DFT results

Compound  Symmetry  System  Functional  Remark  Result
wurtzite AlN  P63mc  Ga on Al's site next to a vacancy of Al, charge -2, spin 1/2, about Cs symmetry, nucleus: Al with 4 N at 1.88 to 1.90 Å, 4.6 Å from the atom with the most spin, mean of 2 alike  HSE06  the isotropic part lacks core polarization  smallest-magnitude principal value of the ²⁷Al hyperfine tensor 0.05 MHz; ²⁷Al principal hyperfine constant A_ii (middle in magnitude) 0.07 MHz; principal ²⁷Al hyperfine coupling of largest magnitude 3.25 MHz
amorphous Si₃N₄ with 4.3 NH₂/nm² and 4.3 NH/nm²  -  band of the antisymmetric N-H stretch of weakly hydrogen-bonded NH2 bonded to Si (mixed with the symmetric N-H stretch of hydrogen-bonded NH2 bonded to Si; one mode per cell) at the reacting site before the step N-H* + HfCl4 → N-HfCl3* + HCl, slab model with a cell area of 1.2 nm²  rev-vdW-DF2  not checked against measurements; one small patch, and a learned potential made the glass  IR intensity per cell with the field normal to the surface 2.5 km/mol
aqueous oxidation of the Si-Si bond of SiF₃-SiH₃ (a silicon cluster model) by H₂O₂ with F⁻  -  3 more explicit waters, c(etchant) = 1 mol/L, etchant preassembled, oxidation in multiple steps  r2SCAN-D4/SMD//B3LYP-D4  this method missed its lab check; no saddle was found, so a constrained structure stands in for it  ΔG‡(TS1) vs. separated reactants (Si–F formation, 25 °C) 26.6 kJ/mol
α-cristobalite SiO₂(101) surface with 4.9 single silanol groups/nm²  -  reaction O-SiI3* + H2O → O-SiI2(OH)* + HI (co-reactant's ligand exchange; following O-H* + SiI4 → O-SiI3* + HI; the grafted Si is bonded to one O of the surface), computational cell spanning 1.63 nm^2  RPBE//r2SCAN+rVV10  r2SCAN+rVV10 missed its lab check on barriers  energy barrier relative to the adsorbed reactants 1.09 eV; barrier height measured from the separated reactants 0.69 eV; E(TS) − E(adsorbed products) 1.07 eV
ZrCp(NMe2)3 adsorbed on aminated monoclinic HfO2(001), with 3.8 bridging NH2 and 3.8 bridging OH per nm²  -  molecular adsorption, coverage 0.95 nm⁻²  r2SCAN+rVV10  the surface is metastable, as it has a lower form  net Bader charge of the adsorbate 0.01 e; adsorption-induced change in vacuum level, ΔE_vac -0.15 eV
C-type yttrium(III) oxide  -  defect pair of Ge substituting for Y and F substituting for O, lowest-energy configuration for each charge state  HSE06  not checked against measurements  shift of the defect formation energy on -1.5% hydrostatic volume change, q = +2, Fermi level pinned at the valence band maximum -126 meV; shift of the defect formation energy on +1.5% hydrostatic volume change, q = +2, Fermi level pinned at the valence band maximum 107 meV; E_f(ε) − E_f(0) for charge state q = +2 with E_F at the VBM, biaxial strain ε = -2% in the (001) plane, most favorable orientation -161 meV; E_f(ε) − E_f(0) for charge state q = +2 with E_F at the VBM, biaxial strain ε = +2% in the (001) plane, most favorable orientation 179 meV; E_form(ε = -1%) − E_form(ε = 0), uniaxial σ ∥ [110], q = +2, E_F = E_V, lowest-energy orientation -38 meV; E_form(ε = +1%) − E_form(ε = 0), uniaxial σ ∥ [110], q = +2, E_F = E_V, lowest-energy orientation 18 meV
monolayer ZrSSe on monolayer HfSe₂, S-Zr-Se from the bottom, in the stacking halfway between AbC AbC and AbC BcA  -  registry given bottom first, anions in caps, strained to a shared lattice constant a  HSE06-D3(BJ) on r2SCAN+rVV10 geometries  not checked against measurements  potential step ΔV (upper minus lower vacuum) -79.9 mV
amorphous multicomponent oxide with In, Ga and Zn cations in a mole ratio of 2:1:3  -  Zn atom (bonded to 4 O; 3.92 Å from the defect) at an O vacancy holding one H (charge -1; as H on metal; the missing O was bonded to 2 In, 1 Ga and 1 Zn; nearest metals In at 2.0 Å, In at 2.2 Å, Zn at 2.5 Å, Ga at 3.0 Å and Zn at 3.1 Å)  r2SCAN  such values missed their lab check; a learned potential made the glass; metals trap two of the electrons, and in HSE06 such forms are almost never as stable as charge +1  ⁶⁷Zn quadrupole coupling constant (C_Q) -20.6 MHz; electric-field-gradient (EFG) asymmetry η 0.81